Q: What does r²SCAN give for AlZnPd2La in I-4m2, no. 119?
A: The La-site V_zz is 6.99 ×10²¹ V/m², the La quadrupolar asymmetry parameter η_Q is 0.00, the magnitude of the La quadrupole coupling constant is 34.8 MHz, the highest La NQR frequency is 7.46 MHz, the Pd-site V_zz is -5.37 ×10²¹ V/m² and the Pd quadrupolar asymmetry parameter η_Q is 0.46.

Task: estimate the r2SCAN+rVV10 result for PuRbI6 in C2/m, no. 12.
Answer: DOS at the Fermi level (SOC included) 0.65 per eV per atom

Task: estimate the r2SCAN+rVV10 result for C10H15Br2Cl3O in P2_1, no. 4.
Answer: ΔE(VB1–VB2) 0.00 eV

Task: estimate the r²SCAN result for ordered Cu2Br0.5Cl2.5 in Pmmn, no. 59.
Answer: volume 21.3 Å^3/atom